First-principles data

Crystal & Space group & Theory & Remark & Result \\
\hline
Sr$_3$Ga$_2$O$_6$ & I4/mmm & r2SCAN meta-GGA & or more & effective hole mass m$_h$* along the direction of largest mass 50 m_0 \\
Sr$_4$Mo$_3$O$_{10}$ & I4/mmm & r2SCAN meta-GGA & - & formation enthalpy -2.68 eV per atom \\
Lu$_3$NiRh$_2$ & P4/mmm & r2SCAN meta-GGA & - & formation enthalpy -0.81 eV per atom \\
ScSbS$_3$ & Pnma & HSE06 with spin-orbit coupling & - & calculated bandgap energy 2.07 eV \\